Calculated properties

crystal & space group & case & method & remark & result & experiment \\
\hline
Ta3NbRh4In2 & Amm2 & +1.6% biaxial strain in the (010) plane, other dimensions held & PET-OMAD-S (machine-learned potential) & without LO-TO splitting & maximum zone-center phonon frequency (no LO-TO splitting) 217 1/cm & - \\
Y6AlSn & P4/mmm & on the lattice of Sc6AlSn & GGA-PBEsol & - & basal-plane resistivity due to electron-phonon scattering at 300 K 37.69 μΩ·cm; phonon-induced electrical resistivity in the c direction at 300 K 39.90 μΩ·cm; λ$_{ep}$ 0.602; electronic mean free path at T = 300 K 3.364 nm & - \\
tetragonal RbCuSe & I4/mmm, no. 139 & - & DFT-LDA & doubtful & reciprocal of the direction-averaged inverse hole effective mass 2.251 m₀ & - \\
trigonal silicon carbide (SiC) & P3m1, no. 156 & uniaxial [11$\bar{2}$0] strain of +3%, laterally clamped & HSE06+BSE & - & n$_{BSE}$(589 nm) 2.729 & unstrained SiC (α, 6H, P63mc): refractive index 2.67 \\